{"compound": "Tl2Al2W3MoO16", "space_group": "P3m1", "system": "F on O's site", "method": "the study of a defect in HSE06 (with r²SCAN+rVV10's lattice and size correction)", "dopant donor ionisation energy from the conduction-band edge calculated with HSE06 [eV]": 1.99, "defect acceptor ionization energy EA − EV calculated with HSE06 [eV]": 4.48, "HSE06 trap depth of the deepest defect level, relative to the nearest band edge [eV]": 1.99}
{"compound": "Zn3(BO3)2", "space_group": "R3c", "system": "F(O)", "method": "the study of a defect in HSE06 (on r²SCAN's structures)", "dopant donor ionisation energy from the conduction-band edge calculated with HSE06 [eV]": 0.18, "defect acceptor ionization energy EA − EV calculated with HSE06 [eV]": 4.43, "HSE06 trap depth of the deepest defect level, relative to the nearest band edge [eV]": 0.18}
{"compound": "PbB4O7", "space_group": "Pmn2_1", "system": "F(O)", "method": "the study of a defect in HSE06 (on r²SCAN's structures)", "dopant donor ionisation energy from the conduction-band edge calculated with HSE06 [eV]": 0.69, "defect acceptor ionization energy EA − EV calculated with HSE06 [eV]": 4.93, "HSE06 trap depth of the deepest defect level, relative to the nearest band edge [eV]": 0.69}
{"compound": "Zn2Ge3O8", "space_group": "P4_332", "system": "F(O)", "method": "a hydrogen-like model (on r²SCAN's band mass)", "remark": "a hydrogen-like estimate", "dopant donor ionisation energy from the conduction-band edge calculated with HSE06 [eV]": 0.04, "HSE06 trap depth of the deepest defect level, relative to the nearest band edge [eV]": 0.04}